Calculated properties

orpiment (As2S3) (space group P21/c), P on S's site, site 4e at 0.17 0.1 0.15
functional: HSE06
trap level Et − Ev (+/0): 0.70 eV
trap depth Ec − Et (+/0): 2.02 eV
trap level Et − Ev (0/-): 1.32 eV
trap depth Ec − Et (0/-): 1.41 eV

HoSe2 (space group P4/nmm), (100) surface, ending in HoSe2 over HoSe2
functional: r²SCAN
WF: 5.8 eV

aluminium phosphate-31(10-10) surface, top layer O (out of 4 O), then AlPO, O, 3 O (out of 4 O) and AlPO3, from the bulk band edges
functional: HSE06
electron affinity χ: 3.8 eV

CaAl2SiO6 (space group Cc, no. 9), single Al ↔ Si site swap, charge: 0
functional: r²SCAN
formation energy of a close antisite pair: -0.64 eV

CuAl(100) surface (space group C2/m, no. 12), top layer Al, then Cu
functional: r²SCAN
WF: 4.4 eV

Na2CrO4·4H2O(001) surface (space group P21/c, no. 14), top layer H, then a half-occupied layer of Na and O, from the bulk band edges
functional: r²SCAN
ionization potential: 7.1 eV

Bi12SnO20 (space group I23, no. 197), F(O) defect, Wyckoff position 8c at (0.39, 0.39, 0.39)
functional: r2SCAN with HSE06 band edges
trap level Et − Ev (+/-): 2.52 eV
trap depth Ec − Et (+/-): 1.00 eV

PrNi4B(10-11) surface (space group P6/mmm, no. 191), top layer Pr, then Ni and, on the other side, top layer Ni, then Ni and 2 Ni
functional: r²SCAN
averaged surface energy E_surf: 1.91 J m-2
average isotropic surface stress (positive = tensile): 1.8 N/m

tin disulfide (SnS2) (space group Fd-3m, no. 227), Nb(Sn) defect
functional: DD-RSH-CAM
remark: further charges may be stable
trap level Et − Ev (+/0): 1.41 eV
trap depth Ec − Et (+/0): 1.10 eV
trap level Et − Ev (0/-): 1.83 eV
trap depth Ec − Et (0/-): 0.68 eV

Ag2Al2TeS3(20-1) surface (space group C2, no. 5), top layer S, then Al, from the bulk band edges
functional: r²SCAN
electron affinity χ: 4.1 eV

sodium disilicate (Na2Si2O5) (space group P21/c, no. 14), (001) slab, top layer Na, then NaO, from the bulk band edges
functional: HSE06
ionization potential: 6.1 eV

Cu2CdSiSe2.5S1.5 (space group Pmn21, no. 31), random-alloy phase
functional: HSE06
calculated Eg (with SOC): 1.81 eV
calculated band-gap bowing: 0.18 eV

monoclinic magnesium tungstate, F(O) defect, Wyckoff site 4g, x = 0.28, y = 0.39, z = 0.06, growth conditions minimizing the defect's E_form
functional: r2SCAN with HSE06 band edges
remark: further charges may be stable
E_f(q = +1, EF = E_VBM): -2.89 eV
E_f(q = 0, EF = E_VBM): 0.75 eV

ordered Ba0.25Sr0.75O (space group Cmmm, no. 65), N(O) defect, Wyckoff site 4i, x = 0, y = 0.26, z = 0
functional: r2SCAN with HSE06 band edges
ZPL position for hole capture by a center of charge -1: 2.37 eV
lattice reorganization energy λ (h⁺ capture, initial q = -1): 0.84 eV
mean phonon energy of the q → q + 1 hole-capture transition with q = -1: 37 meV
HR factor S, lower limit (h⁺ capture, charge state -1): 22.3
classical nonradiative hole-trapping barrier (defect charge -1 before capture): 0.70 eV
peak emission energy Eem for hole capture at charge -1 (if radiative): 1.54 eV

Sr2PtIrO6(100) surface (space group C2/m, no. 12), top layer Sr, then O
functional: r²SCAN
remark: The ionisation energy lies outside the usual range, so it may be wrong
vertical relaxation of surface strontium (negative towards the centre of the slab): -0.49 Å

Ca0.25Sr0.75V3O7 (space group Pnma, no. 62), random-alloy phase
functional: HSE06
calculated energy gap: 3.8 eV